DFT results

| Crystal | Symmetry | Case | Theory | Result |
|---|---|---|---|---|
| K2CeNpTe4 | P2/m | 237Np Mössbauer spectrum | r²SCAN+rVV10 | chemical isomer shift of neptunium with respect to NpAl2 25 mm/s |
| Na5NpO4 | C2/m | 237Np Mössbauer spectrum | r²SCAN | chemical isomer shift of neptunium with respect to NpAl2 -8 mm/s |
| VNpRbO6 | C2 | recoil-free γ-ray resonance absorption by neptunium-237 | r²SCAN | chemical isomer shift of neptunium with respect to NpAl2 -47 mm/s |
| Np2AcRb3Te6 | C2/m | recoil-free γ-ray resonance absorption by neptunium-237 | r²SCAN+rVV10 | chemical isomer shift of neptunium with respect to NpAl2 25 mm/s |
| NpAlBa2S6 | Fm-3m | recoil-free γ-ray resonance absorption by neptunium-237 | r²SCAN | chemical isomer shift of neptunium with respect to NpAl2 -18 mm/s; quadrupole coupling eQV_zz at the Np site 0.00 mm/s |
| In2NpBr4Cl2 | C2/m | 237Np Mössbauer spectrum | r²SCAN | chemical isomer shift of neptunium with respect to NpAl2 -3 mm/s |
| Chevrel phase Mo6NpSe8 | R-3 | recoil-free γ-ray resonance absorption by neptunium-237 | r²SCAN | chemical isomer shift of neptunium with respect to NpAl2 30 mm/s |
| NpO2Br | P2_1/m | recoil-free γ-ray resonance absorption by neptunium-237 | r²SCAN+rVV10 | chemical isomer shift of neptunium with respect to NpAl2 -32 mm/s |